Computed values

Be₈BC₂N [P4/mmm, No. 123] by hybrid DFT (HSE06) → calculated minimum direct band gap 0.13 eV
BaHfWO₆ [P1̄, No. 2] by DFT (r2SCAN) → volume 15 Å3/atom
Mn₂Ir₃Al₃ (101) surface [P4/mmm, No. 123] by DFT (r2SCAN) → vacuum work function 4.6 eV
Mn2SiO6 [Pnnm] by hybrid DFT (HSE06) → maximum local moment m_max 2.50 μ_B, μ_0M_s 0.00 T, energetic preference for ferromagnetism over the lowest-lying alternative ordering -16 meV per magnetic atom
Au₂ScRuO₆ [Pmma, No. 51] by DFT (r2SCAN) → density 8.41 g/cm3, energy relative to the most stable decomposition products 78 meV/atom, cohesive energy (E_coh) 4.74 eV atom⁻¹, N(E_F) 0.14 per eV per atom
HgCd₂BeTe₄ [Cmc2₁, No. 36] by r2SCAN+rVV10 → enthalpy of formation -0.4 eV atom⁻¹
LaGaAl (0001) surface [P3m1, No. 156] by DFT (r2SCAN) → γ_surf 1.3 J/m^2
CrSnF7 [P-1] by r2SCAN+U+rVV10 → density 4.79 g/cm3, energy relative to the most stable decomposition products 21 meV/atom